Lu2Sn3Ge (Pmma, orthorhombic) was studied in DFT (r2SCAN), where its crystal density equals 9.07 g/cm³, its energy relative to competing phases equals 29 meV atom⁻¹, its cohesion energy equals 4.24 eV per atom and its density of states at the Fermi level equals 0.37 per eV per atom.

Within r²SCAN+U fit to orders, Monte Carlo, TiTcO4 (I4_1md, tetragonal) (transition: Néel) is found to have an antiferromagnetic ordering temperature T_N by total-energy mapping of 117 K.

SrMg2Hf3N6 (C2/m) was studied in DFT (r2SCAN), where its atomic volume equals 12 Å^3/atom.

sulvanite Cu3NbS4 (P-43m, cubic) was studied in r²SCANh, where its theoretical band gap Eg equals 2.5 eV.